4H-SiC was studied in DFT-PBE, where its harmonic mean of the directional hole effective masses equals 0.622 m₀. In the lab, it shows a hole mass of 1 m_e (4H, 300 K). monoclinic SiGe5N8 [#6] was studied in DFT (LDA) (remark: doubtful), where its harmonic mean of the directional hole effective masses equals 7.893 m₀. Within DFT-PBEsol, schiavinatoite (BNbO4) is found to have a harmonic mean of the directional hole effective masses of 1.893 m₀. K2O6BrCl [Cm] was studied in DFT-PBEsol, where its harmonic mean of the directional hole effective masses equals 1.701 m₀. Within RPBE+D3, trigonal Ga4In4S3Se5 [#156] (+2.25% shear strain between [1-100] and [0001]) (remark: doubtful) is found to have a harmonic mean of the directional hole effective masses of 0.278 m₀. A sheet of InGaS2 (on the lattice of InGaSe2) was studied in DFT-PBE (remark: doubtful), where its harmonic mean of the directional hole effective masses equals 1.925 m₀. tetragonal CaRb2H4 [#139] (-3% biaxial strain in the (110) plane, other dimensions held) was studied in DFT (r2SCAN), where its harmonic mean of the directional hole effective masses equals 1.471 m₀, its energy relative to the unstrained structure equals 6.584 meV atom⁻¹ and its average in-plane normal stress (+ tensile, − compressive) equals -1.645 GPa. Within rev-vdW-DF2, monoclinic MoWS2Se2 [#6] (+2% biaxial strain in the (001) plane) is found to have a harmonic mean of the directional hole effective masses of 0.688 m₀. orthorhombic TaAu3S2Te2 [#35] (-2.4% biaxial strain in the (010) plane) was studied in DFT-PBE, where its harmonic mean of the directional hole effective masses equals 0.327 m₀. tetragonal Al2Ga2PAs3 [#115] was studied in optB88-vdW, where its harmonic mean of the directional hole effective masses equals 0.195 m₀. 10H-ZnS (-1% uniaxial strain along [11-20]) was studied in DFT-PBEsol, where its harmonic mean of the directional hole effective masses equals 0.430 m₀. Experimentally, unstrained ZnS (phase not stated) has a hole mass of 0.58 m_e. Within DFT (LDA), tetragonal ZrHf3O8 [#111] (remark: doubtful) is found to have a harmonic mean of the directional hole effective masses of 1.440 m₀. Within DFT-PBEsol, monoclinic InSc6N7 [#12] is found to have a harmonic mean of the directional hole effective masses of 0.457 m₀, a Voigt–Reuss–Hill shear modulus of 148.2 GPa and a Young's modulus (Voigt–Reuss–Hill average) of 359.2 GPa. Within AM05, CaSrSn2O6 [P4/mmm] (remark: doubtful) is found to have a harmonic mean of the directional hole effective masses of 1.031 m₀. Within DFT-PBEsol, tetragonal LuSi2NbO8 [#119] (+2.4% biaxial strain in the (100) plane) is found to have a harmonic mean of the directional hole effective masses of 2.548 m₀, an energy relative to the unstrained structure of 18.51 meV atom⁻¹ and an average in-plane normal stress (+ tensile, − compressive) of 11.34 GPa. Within DFT-PBE, GeZrO4 [P21/m] (-2% uniaxial strain along [010]) is found to have a harmonic mean of the directional hole effective masses of 2.335 m₀, an energy relative to the unstrained structure of 2.696 meV atom⁻¹ and a uniaxial stress (tension positive) of -3.382 GPa. Within DFT (r2SCAN), orthorhombic InYBa2Se5 [#36] is found to have a harmonic mean of the directional hole effective masses of 0.567 m₀. Within DFT (LDA), cubic HfPbSr2O6 [#225] (remark: doubtful) is found to have a harmonic mean of the directional hole effective masses of 1.194 m₀. K3TaNb2O9 [Amm2] was studied in DFT (r2SCAN) (remark: doubtful), where its harmonic mean of the directional hole effective masses equals 1.507 m₀. Within TPSS, rhombohedral TaCo3Li2O8 [#166] is found to have a harmonic mean of the directional hole effective masses of 2.636 m₀. orthorhombic Hf2SrBaO6 [#44] was studied in DFT-PBEsol (remark: doubtful), where its harmonic mean of the directional hole effective masses equals 2.304 m₀. rhombohedral AlScIn2N4 [#160] was studied in DFT-PBE (remark: doubtful), where its harmonic mean of the directional hole effective masses equals 0.602 m₀. Within DFT-PBEsol, orthorhombic In6P5As [#21] (-1.2% biaxial strain in the (001) plane) is found to have a harmonic mean of the directional hole effective masses of 0.087 m₀, an energy relative to the unstrained structure of 2.098 meV atom⁻¹ and an average in-plane normal stress (+ tensile, − compressive) of -1.074 GPa. Lu2Si2O7 [Fd-3m] was studied in MS2, where its harmonic mean of the directional hole effective masses equals 1.330 m₀. Within DFT (LDA), trigonal Sn4S5Se3 [#156] (+1% biaxial strain in the (0001) plane) (remark: doubtful: the gap is so narrow that the bands may be inverted) is found to have a harmonic mean of the directional hole effective masses of 0.599 m₀. cubic LiNa3Br4 [#215] was studied in PW91 (remark: doubtful), where its harmonic mean of the directional hole effective masses equals 1.808 m₀. Within GFN1-xTB (tight binding), trigonal SnSi4C5 [#156] (+1.5% uniaxial strain along [11-20]) is found to have a harmonic mean of the directional hole effective masses of 1.109 m₀, an energy relative to the unstrained structure of 2.768 meV atom⁻¹ and a uniaxial stress (tension positive) of 5.038 GPa. monoclinic SnSiGe2O8 [#10] was studied in r²SCAN+D3(BJ) (remark: doubtful: the differences between the cells may be largely numerical noise or rounding), where its harmonic mean of the directional hole effective masses equals 1.464 m₀. orthorhombic Ba2Cs2Cl3Br3 [#25] (on the lattice of Cs2Pb2Cl3Br3) was studied in DFT-PBEsol (remark: doubtful), where its harmonic mean of the directional hole effective masses equals 0.986 m₀. trigonal AlInN2 [#156] was studied in DFT-PBE, where its harmonic mean of the directional hole effective masses equals 0.447 m₀. Within DFT-PBEsol, cubic FeMgBaH6 [#216] (remark: doubtful) is found to have a harmonic mean of the directional hole effective masses of 6.713 m₀. ZrSiC2 [P63mc] (+0.75% biaxial strain in the (0001) plane) was studied in DFT-PBE, where its harmonic mean of the directional hole effective masses equals 0.804 m₀, its energy relative to the unstrained structure equals 1.419 meV atom⁻¹ and its average in-plane normal stress (+ tensile, − compressive) equals 2.257 GPa.